DFT results

an adatom of F on free-standing monolayer WSe2 (2H) under 4% biaxial tension by HSE06 (remark: not checked against measurements) => binding energy of the free neutral atom to the sheet (positive if bound) 1.24 eV
single-atom Ni adsorbate on the S face of unsupported Janus 2H WSSe monolayer by r²SCAN+rVV10 (remark: not checked against measurements) => binding energy of the free neutral atom to the sheet (positive if bound) 3.06 eV
Fe atom at an interstitial site inside a suspended 1T-PtSe2 monolayer by r²SCAN+rVV10 (remark: not checked against measurements) => binding energy of the free neutral atom to the sheet (positive if bound) 3.22 eV
N adatom on freestanding monolayer 1T-PtS2 by r²SCAN+rVV10 (remark: the same atoms are lower as another defect; not checked against measurements) => binding energy of the free neutral atom to the sheet (positive if bound) 2.27 eV